DFT results

Formula, Symmetry, Method, Formation energy from the elements [eV/atom]
TaIr, "Cmcm, #63", PET-OMat-S (machine-learned potential), -0.60
HfTaB4, Immm, BEEF-vdW, -0.85
HgPbS2, "P-4m2, #115", PET-OMAD-S (machine-learned potential), -0.23
InB4N5, "I-4m2, #119", HSE, -0.61
Ti2PtNiCu2Al2, "P-4m2, #115", GGA-PBEsol, -0.61
Sc3Al4Ge2, "P-62m, #189", LAK, -0.50
RhAuCuZn, "Pmmm, #47", SevenNet-l3i5 (machine-learned potential), -0.17
Cd2NH, "R-3m, #166", RPA@r²SCAN, 0.58
AgZn3InS5, "P1, #1", GGA-PBEsol, -0.66
ordered Ga0.8Al0.2N, "I-4, #82", PET-OMAD-S (machine-learned potential), -0.78
ordered Cu2MgSi0.5Ge0.5S4, "Pm, #6", GGA-PBEsol, -0.70
ZnSb2, Pna21, GGA-PBEsol, 0.02
MgGeSe2, "R-3m, #166", PET-OMat-S (machine-learned potential), -0.69
W3Mo6MnCr2, Imm2, optPBE-vdW, 0.06
Ba2SrSnO, "P4/mmm, #123", GGA-PBEsol, -1.51
CsYSe2, "R-3m, #166", vdW-DF-C09, -1.96